formula; space group; system; method; spin stiffness D from linear-response theory [meV Å²]
inverse spinel NiFe2O4; Imma; transition: Curie; r²SCAN linear response; 1423